Simulation summary

Pt2HgIn3 (Pn-3m) | r2SCAN+rVV10, with independent particles | film's extinction coefficient k at 193 nm 1.46 | film's refractive index n at 193 nm 1.17 | thickness for an optical density of 3 at 193 nm 76 nm
AuO (I41/a) | r2SCAN with the gap of HSE06, with independent particles | film's extinction coefficient k at 193 nm 1.36 | film's refractive index n at 193 nm 2.29
Sb8O8BrCl3F4 (P1) | r2SCAN+rVV10 with the gap of HSE06, with independent particles | film's extinction coefficient k at 193 nm 1.22 | film's refractive index n at 193 nm 2.21
gamma-cuprous iodide | r2SCAN+rVV10 with the gap of HSE06, with independent particles | film's extinction coefficient k at 193 nm 1.17 | film's refractive index n at 193 nm 2.12